DFT results

- MgZrAuZn (F-43m): r2SCAN+SOC volume 18 Å³/atom